Simulation summary

| Formula | System | Theory | Remark | Result |
|---|---|---|---|---|
| amorphous SiO2 with 4.1 OH per nm² | reaction O-H* + (O)2SiH(NMe2)* → (O)3SiH* + HNMe2 (later ligand exchange; following O-H* + SiH(NMe2)3 → O-SiH(NMe2)2* + HNMe2 and then O-H* + O-SiH(NMe2)2* → (O)2SiH(NMe2)* + HNMe2; the grafted Si is bonded to two O of the surface), 1.45 nm² cell | ωB97M-V//r2SCAN+rVV10 with a CCSD(T) cluster correction | not checked against measurements; may be largely strain; one patch of a glass that a learned potential made | energy change of reaction, final state = separated products 1.74 eV; pre-desorption reaction energy (to adsorbed products) 0.19 eV; energy needed to release the adsorbed product into the gas phase 1.55 eV |
| β-Si3N4(0001) surface with 6.0 NH2 and 6.0 NH groups per nm² | C atom (in C6H15O3Si; bonded to 3 H and C; one of 3 alike) of the adsorbed product of the step N-H* + Si(OEt)4 → N-Si(OEt)3* + EtOH, adsorption density 0.67 nm⁻² | HSE06 ΔSCF on r2SCAN+rVV10 geometries | its lab check passed, but had no case like this; the product may have lower forms | C 1s XPS peak position on a binding-energy scale zeroed at the adsorbate-free surface's vacuum level and calibrated with one measured line 289.33 eV |
| short-circuited Ru(0001)/Hf0.5Zr0.5O2(111)/Ru(0001) capacitor with a polar Pca2_1 film | 6 cation planes thick, ordered alloy, hcp Ru strained to fit the film, abrupt single-domain model, polarization counted from cubic fluorite, polarized from bottom to top, with one added O atom in the top electrode, one per 45 Å², neutral cell, planes counted from the interface that the polarization points away from | r2SCAN+rVV10 | not checked against measurements | out-of-plane polar off-centering of cations relative to anions in cation plane 1 0.15 angstrom; out-of-plane polar off-centering of cations relative to anions in cation plane 2 0.18 angstrom; out-of-plane polar off-centering of cations relative to anions in cation plane 3 0.18 angstrom; out-of-plane polar off-centering of cations relative to anions in cation plane 4 0.18 angstrom; out-of-plane polar off-centering of cations relative to anions in cation plane 5 0.17 angstrom; out-of-plane polar off-centering of cations relative to anions in cation plane 6 0.22 angstrom |
| atomic I adlayer on Al-terminated Ni2Al3(10-11) | slab cell with a surface area of 1.21 nm² | rev-vdW-DF2 | - | work function Φ at 0.8 nm⁻² 4.08 eV; average QTAIM (Bader) charge per adsorbate at 0.8 nm⁻² -0.73 e; work function Φ at 1.7 nm⁻² 4.24 eV; average QTAIM (Bader) charge per adsorbate at 1.7 nm⁻² -0.73 e; work function Φ at 2.5 nm⁻² 4.45 eV; average QTAIM (Bader) charge per adsorbate at 2.5 nm⁻² -0.72 e |